DFT (r2SCAN) run on thortveitite-type In2Ge2O7 (C2/m), +0.5% biaxial strain in the (001) plane finished: lowest optical phonon at the zone centre (negative if imaginary) = 31.26 cm⁻¹, mean electronic relative permittivity = 3.592, long-wavelength refractive index (mean over directions) = 1.895
DFT (PBEsol) run on tetragonal Au2ScSi2 (I4/mmm) finished: lowest optical phonon at the zone centre (negative if imaginary) = 40.84 cm⁻¹
PET-OMAD-S (machine-learned potential) run on Ir2TiAl4 (R-3m) finished: lowest optical phonon at the zone centre (negative if imaginary) = 85.83 cm⁻¹
DFT (PBEsol) run on monoclinic Ag3Sb11 (Cm) finished: lowest optical phonon at the zone centre (negative if imaginary) = 15.93 cm⁻¹
DFT (PBEsol) run on monoclinic PbSiGe2 (C2/m) finished: lowest optical phonon at the zone centre (negative if imaginary) = 30.62 cm⁻¹
DFT (PBEsol) run on tetragonal ordered Ta0.5Nb0.5Ru2Cu (I4/mmm) finished: lowest optical phonon at the zone centre (negative if imaginary) = 77.42 cm⁻¹
DFT (PBEsol) run on tetragonal Mo4TiNb3 (P4/mmm) finished: lowest optical phonon at the zone centre (negative if imaginary) = 57.74 cm⁻¹
DFT (PBEsol) run on Heusler AlCo2Nb (Fm-3m), +1.6% biaxial strain in the (001) plane, other dimensions held finished: lowest optical phonon at the zone centre (negative if imaginary) = 197.9 cm⁻¹
HISS run on L12 Pd3Ti (Pm-3m), +1.5% biaxial strain in the (111) plane, other dimensions held finished: lowest optical phonon at the zone centre (negative if imaginary) = 99.10 cm⁻¹
rVV10 run on galena (PbS) (Fm-3m), +3% shear strain between [110] and [001] finished: lowest optical phonon at the zone centre (negative if imaginary) = 49.92 cm⁻¹
MACE-MPA-0+D3(BJ) (machine-learned potential) run on AlNbO4 (Cmmm) finished: lowest optical phonon at the zone centre (negative if imaginary) = 50.19 cm⁻¹
DFT (r2SCAN) run on rhombohedral MoNbCN (R3m), at 5 GPa finished: lowest optical phonon at the zone centre (negative if imaginary) = 167.1 cm⁻¹
DFT (r2SCAN) run on C15 Cr2Nb (Fd-3m), -0.8% uniaxial strain along [001] finished: lowest optical phonon at the zone centre (negative if imaginary) = 196.4 cm⁻¹
DFT (PBEsol) run on monoclinic TiZr2Zn3N6 (C2/m) finished: lowest optical phonon at the zone centre (negative if imaginary) = -124.2 cm⁻¹
rVV10 run on rhombohedral Bi2SnSe2Te2 (R3m), -1.6% biaxial strain in the (0001) plane finished: lowest optical phonon at the zone centre (negative if imaginary) = 30.25 cm⁻¹
GFN1-xTB (tight binding) run on orthorhombic SiGe2 (Imm2) finished: lowest optical phonon at the zone centre (negative if imaginary) = 72.67 cm⁻¹
DFT (r2SCAN) run on Hf2TiN2 (R-3m), +1.12% shear strain between [0001] and [1-100] finished: lowest optical phonon at the zone centre (negative if imaginary) = 83.92 cm⁻¹
HSE06+D3(BJ) run on monoclinic C2Cl4S2 (P21/c) finished: lowest optical phonon at the zone centre (negative if imaginary) = 17.20 cm⁻¹
DFT (r2SCAN) run on CdMgSSe (P-4m2) finished: lowest optical phonon at the zone centre (negative if imaginary) = 45.60 cm⁻¹
PET-MAD-S 1.6+D3(BJ) (machine-learned potential) run on rhombohedral strontium fluorotitanate (R-3m) finished: lowest optical phonon at the zone centre (negative if imaginary) = -69.47 cm⁻¹
r²SCAN+D3(BJ)-ATM run on tetragonal Li5PS (P4/mmm) finished: lowest optical phonon at the zone centre (negative if imaginary) = 171.8 cm⁻¹, mean electronic relative permittivity = 5.196, long-wavelength refractive index (mean over directions) = 2.280, birefringence (extraordinary less ordinary index) = -0.017
PET-OMAD-S (machine-learned potential) run on rhombohedral HgPt4 (R-3m) finished: lowest optical phonon at the zone centre (negative if imaginary) = 36.07 cm⁻¹
DFT (PBEsol) run on orthorhombic Ga2KF7 (Cmmm) finished: lowest optical phonon at the zone centre (negative if imaginary) = 76.02 cm⁻¹, mean electronic relative permittivity = 2.419, long-wavelength refractive index (mean over directions) = 1.555
DFT (r2SCAN) run on Cd3HgTe4 (R3m) finished: lowest optical phonon at the zone centre (negative if imaginary) = 19.65 cm⁻¹, lattice thermal conductivity across the c axis at 300 K = 1.986 W/(m K)
DFT (PBEsol) run on rhombohedral ordered Cd0.6Zn0.4S0.8Se0.2 (R3m) finished: lowest optical phonon at the zone centre (negative if imaginary) = 26.79 cm⁻¹
DFT (r2SCAN) run on rhombohedral CrTiC2 (R3m) finished: lowest optical phonon at the zone centre (negative if imaginary) = 263.0 cm⁻¹
SevenNet-0 (machine-learned potential) run on orthorhombic Cu5Ge (Cmmm) finished: lowest optical phonon at the zone centre (negative if imaginary) = 93.80 cm⁻¹
DFT (r2SCAN) run on Ir2InGe (P4/mmm) finished: lowest optical phonon at the zone centre (negative if imaginary) = 39.97 cm⁻¹
hybrid DFT (HSE06) run on Hf2Si (I4/mcm), -2% uniaxial strain along [110] finished: lowest optical phonon at the zone centre (negative if imaginary) = 100.0 cm⁻¹
hybrid DFT (HSE06) run on tetragonal MgTi2 (I4/mmm) finished: lowest optical phonon at the zone centre (negative if imaginary) = 149.5 cm⁻¹
DFT (r2SCAN) run on rhombohedral ordered PbGeS0.5Te1.5 (R3m), +3.6% biaxial strain in the (0001) plane, other dimensions held finished: lowest optical phonon at the zone centre (negative if imaginary) = 13.50 cm⁻¹
DFT (PBEsol) run on hexagonal Sn5Mg (P-62m) finished: lowest optical phonon at the zone centre (negative if imaginary) = 28.75 cm⁻¹